Simulation summary

compound	space group	case	theory	remark	equilibrium activation energy Q for diffusion via Sc vacancies in the Sc-rich limit, measured from its lowest-energy site [eV]	equilibrium activation energy Q for diffusion via Al vacancies in the Sc-rich limit, measured from its lowest-energy site [eV]	equilibrium activation energy Q for diffusion via Sc vacancies in the Al-rich limit, measured from its lowest-energy site [eV]	equilibrium activation energy Q for diffusion via Al vacancies in the Al-rich limit, measured from its lowest-energy site [eV]
ScAl	Pm-3m	dissolved Na, rich limits set by the pure elements or spontaneous vacancies, ignoring other compounds	PBEsol on r²SCAN geometries	the same calculation in r2SCAN missed its lab check; this route is in doubt	3.62	3.32	2.08	5.51